Computed values

When a neutral selenium vacancy (next to 2 Sn and 1 Ti) in TiSnSe2Te2 (Pm) (24-atom cell) is calculated with TPSS, the electronic density of states near the Fermi level (within about 0.4 eV) is 0.455 states/eV per atom.
We ran WC on ordered Hf0.75Zr0.25N (Pm-3m) and found that its electronic density of states near the Fermi level (within about 0.4 eV) is 0.315 states/eV per atom.
When Ta3VZr4C4N4 (P3m1) is calculated with DFT (PBE), the electronic density of states near the Fermi level (within about 0.4 eV) is 0.636 states/eV per atom and the DOS spin polarization near EF is 1.91 %.
We ran DFT (PBE) on a neutral Sc-on-Al antisite in ScAl (R-3m) (under +4.5% of biaxial strain in the (111) plane, 32-atom cell) and found that its electronic density of states near the Fermi level (within about 0.4 eV) is 0.706 states/eV per atom.
We ran DFT (r2SCAN) on TiSnSe4 (P2/m) and found that its electronic density of states near the Fermi level (within about 0.4 eV) is 0.245 states/eV per atom.
We ran DFT (PBE) on a germanium dopant on a silicon site in La2FeCoSi2 (P-4m2) (1 in 8) and found that its electronic density of states near the Fermi level (within about 0.4 eV) is 0.677 states/eV per atom.
We ran WC on Ni2Pt2GeSi3 (Pm) and found that its electronic density of states near the Fermi level (within about 0.4 eV) is 0.311 states/eV per atom.
When Pt substituting for Ag (site 2 of 2) in 4H-Ag (P63/mmc) (25% Pt) is calculated with DFT-LDA, the electronic density of states near the Fermi level (within about 0.4 eV) is 0.354 states/eV per atom.
We ran SCAN on TiWAl6 (C2/m) and found that its electronic density of states near the Fermi level (within about 0.4 eV) is 0.251 states/eV per atom.
When a neutral carbon vacancy in Ge7C (P3m1) (32-atom cell) is calculated with revTPSS, the electronic density of states near the Fermi level (within about 0.4 eV) is 0.193 states/eV per atom.
We ran DFT (PBEsol) on Pa3Sb4 (I-43d) and found that its electronic density of states near the Fermi level (within about 0.4 eV) is 2.181 states/eV per atom.
We ran DFT (PBEsol) on a palladium dopant on a gold site in SrAuSi3 (I4mm) (1 in 5) and found that its electronic density of states near the Fermi level (within about 0.4 eV) is 0.284 states/eV per atom.
When an atomically thin sheet of NbMoS3Se is calculated with WC, the electronic density of states near the Fermi level (within about 0.4 eV) is 0.456 states/eV per atom.
We ran DFT-LDA on HfW3Al2C2 (P3m1) and found that its electronic density of states near the Fermi level (within about 0.4 eV) is 0.428 states/eV per atom.
We ran DFT (r2SCAN) on TiCoNiSi6 (P3m1) and found that its electronic density of states near the Fermi level (within about 0.4 eV) is 0.244 states/eV per atom.
We ran DFT-LDA on Rb2BiAsO6 (Fm-3m) and found that its electronic density of states near the Fermi level (within about 0.4 eV) is 0.573 states/eV per atom, its isotropic shear modulus μ (Hill approximation) is 78.76 GPa, its Hill Young's modulus EH is 174.4 GPa, its highest zone-center phonon frequency of the computed cell is 520.9 cm-1, its mixing enthalpy with respect to Pm-3m RbBiO3 and Pm-3m RbAsO3 is -50.66 meV per atom and its ν_VRH is 0.107.